{"formula": "Tm6PuO12", "sg": "R-3", "xc": "r²SCAN", "formation enthalpy [eV/atom]": -3.79}
{"formula": "CsOsF6", "sg": "R-3m", "xc": "r²SCAN", "formation enthalpy [eV/atom]": -2.43}
{"formula": "MgHgTe2", "sg": "#156", "xc": "r2SCAN+rVV10", "formation enthalpy [eV/atom]": -0.52}
{"formula": "V4As2N", "sg": "#55", "xc": "r²SCAN", "formation enthalpy [eV/atom]": -0.75}
{"formula": "Ba2Pd3Zn", "sg": "#25", "xc": "r²SCAN", "formation enthalpy [eV/atom]": -0.54}
{"formula": "Na2Hg2PoO6", "sg": "C2/m", "xc": "r²SCAN", "formation enthalpy [eV/atom]": -0.96}
{"formula": "BiMgRh2O6", "sg": "R3", "xc": "r²SCAN", "formation enthalpy [eV/atom]": -1.36}
{"formula": "Cu4Au5In", "sg": "#123", "xc": "r²SCAN", "formation enthalpy [eV/atom]": -0.07}